DFT results

mBEEF predicts that Co4CuAg (P4/mmm) has a cell volume per atom of 12.2 Å^3/atom.
HSEsol predicts that NbP₂ (P6/mmm) has a cell volume per atom of 14.1 Å^3/atom.
PBEsol+DMFT predicts that RhBaSO₆ (P312) has a largest paramagnetic-state d-shell local moment at long times of 0.779 μ_B and a largest unscreened (instantaneous) d-shell local moment of 1.402 μ_B.
HSE06+D3 gives 3R-MoSe₂ (R3m) (uniaxial [0001] strain of +2%) a cell volume per atom of 20.5 Å^3/atom.
DFT-HSE06 predicts that MnNaRbH₆ (F4̄3m) has a calculated electronic band gap of 4.19 eV.
DFT-r2SCAN gives CuSr₂SO₆ (I4/m) a largest local spin magnetic moment μ_spin of 0.619 μ_B.
r2SCANh gives C12H12S4 (P21/c) (at 0.5 GPa) a calculated electronic band gap of 2.18 eV.
DFT-PBEsol gives MnFe5PtPd (Amm2) a cell volume per atom of 12.6 Å^3/atom.
OFR2 predicts that PdAu2Zn5 (I4/mmm) has a density of states N(E) averaged over approximately E_F ± 0.2 eV of 0.216 states/eV per atom.
PET-OMat-S+D3(BJ) (machine-learned potential) predicts that C₆H₂F₄ (P2₁/c) (at a pressure of 6 GPa) (remark: without LO-TO splitting) has a highest Γ-point phonon frequency of 3269 1/cm.
DD-PBE0 gives AuCl₃ (P2₁/c) a calculated electronic band gap of 3.34 eV.
HSE06+D3 gives C3H9ClSi (P21/m) (at 1 GPa) a d_max from Cl to its first coordination shell of 2.099 Å and a (V − V_0)/V_0 of -9.400 %.
rev-vdW-DF2 gives B1 CdO ((001) biaxial strain, ε = -1%) a density of states N(E) averaged over approximately E_F ± 0.2 eV of 0.201 states/eV per atom, a mean magnitude of the group velocity on the Fermi surface of 2.181 10⁵ m/s, a strain energy E_s of 1.835 meV/atom and a mean biaxial stress (tension positive) of -2.102 GPa.
PBEsol+SOC predicts that TaPt3 (Fm-3m) (on the lattice of TaCu3) has a density of states N(E) averaged over approximately E_F ± 0.2 eV of 0.597 states/eV per atom and a mean magnitude of the group velocity on the Fermi surface of 4.565 10⁵ m/s.
optB86b-vdW gives Sn₂IrLa (Cmcm) (in the LaIrGa₂ lattice) a calculated electronic band gap of 0.00 eV.
DFT-r2SCAN gives SnLu₂Se (R3̄m) a C13 of 46.22 GPa, a C33 of 109.6 GPa, a C44 of 56.42 GPa, a ν (Hill average) of 0.258, a longitudinal wave velocity of the polycrystalline aggregate of 3.533 km s⁻¹ and an isotropic aggregate V_S of 2.019 km s⁻¹.
SOGGA predicts that MgHg2Zn2S5 (C2221) has a harmonic mean of the directional hole effective masses of 0.324 m0.
GFN1-xTB (tight binding) predicts that C₂GeSi (R3m) has a cell volume per atom of 12.6 Å^3/atom.
MS1 predicts that Rh₃W (P6₃/mmc) has a spectral reflectance at 589 nm of 62.61 %, a n at 589 nm of 5.718, a k at 589 nm of 4.005, a n at 193 nm of 1.044 and a k at 193 nm of 2.575.
DFT-r2SCAN predicts that HfCoGe (Pnma) (+3% biaxial strain in the (010) plane) has a lattice parameter along the a axis of 6.639 Å, a unit-cell edge length b of 3.781 Å, a c-axis length of 7.340 Å, a theoretical density of 11.18 g/cm³, an average nearest-neighbour interatomic distance of 2.490 Å and a distance from cobalt to the closest atom in its first coordination shell of 2.381 Å.
DFT-r2SCAN predicts that Mo₂Hf₃C₂N₃ (R3m) (at a pressure of 7.5 GPa) has a (V − V_0)/V_0 of -2.823 %.
AM05+SOC gives CoIrTi₄ (P4/mmm) (+1.2% shear, axes [100] and [001]) (remark: doubtful: the run may have ended in a false, metastable or unconverged electronic or spin state) a largest local spin magnetic moment μ_spin of 0.081 μ_B and a largest orbital moment magnitude on any atom of 0.005 μ_B.
DFT-PBEsol gives InFe₂Ti₂ (P4/mbm) (remark: doubtful) a n at 589 nm of 3.240, a n at 193 nm of 1.318 and a k at 193 nm of 2.155.
r2SCAN+rVV10 predicts that ZrSn₂S₃Te₃ (P3m1) (uniaxial [112̄0] strain of -0.8%) has a calculated electronic band gap of 0.00 eV.